First-principles data

Within r2SCAN, N2OSi2 (space group No. 36) (sinoite-type, c < b < a setting, (001)[010] shear, all other stress components relaxed) is found to have a shortest interatomic distance d(Si–N) at the highest stress for pairs that were neighbours before straining of 1.68 Å, a length of the longest original Si–N bond at the stress maximum of 1.80 Å, a shortest interatomic distance d(Si–O) at the highest stress for pairs that were neighbours before straining of 1.61 Å and a length of the longest original Si–O bond at the stress maximum of 1.64 Å.